Simulation summary

According to r2SCAN meta-GGA, the Pd4Pt4Cd(110) surface (space group I4/mmm) has a surface energy γ of 1.77 J m-2.
At the r2SCAN meta-GGA level, silver sesquioxide (space group Fdd2) shows a calculated bandgap energy of 0.71 eV.
According to r2SCAN meta-GGA, Nb3Sb2Te5 (space group P42/mnm) has an E_form of -0.47 eV per atom.
At the r2SCAN meta-GGA level, BaPt5Si2 (space group Immm) shows an E_form of -0.82 eV per atom.
At the r2SCAN+rVV10 level, Ba2PdH4 (space group Pnma) shows a magnetization M of 0.00 μB/atom.
According to r2SCAN meta-GGA, Pd4Cu5Ge (space group P-1) has a shear modulus of 54 GPa and a modulus of elasticity of 147 GPa.
According to r2SCAN meta-GGA, the (111) surface of Ti2Co7 (space group Fmmm) has an E_vac − E_F of 3.75 eV.
At the r2SCAN+rVV10 level, LaMg2Sb2 (space group P-3m1) shows an elongation ratio of the Wulff shape of 1, a flatness of the equilibrium crystal habit of 1.049, a surface area fraction of the dominant form on the equilibrium crystal shape of 33 %, an area-weighted mean surface energy from the Wulff construction of 0.68 J m-2, a formation energy at a particle size of 5 nm of -0.699 eV per atom and a particle sphericity from the Wulff construction of 0.94.